Calculated properties

At the DFT-r2SCAN level, the (100) surface of FeCoB2 [I-4m2] (4.4 Å film) shows a magnetic moment per atom of 0.66 Bohr magnetons per atom.
According to DFT-PBEsol, the (11-20) surface of AlB2-type CrB2 [P6/mmm] (7.4 Å film) has a magnetic moment per atom of 0.12 Bohr magnetons per atom.
According to WC, the (0001) surface of Pt2Ni [P-3m1] (19.4 Å film) has a magnetic moment per atom of 0.48 Bohr magnetons per atom.
At the DFT (LDA) level, a thin (111)-oriented layer of gold (thickness ≈ 12 Å, Ni substituted for the outermost Au) shows a magnetic moment per atom of 0.21 Bohr magnetons per atom.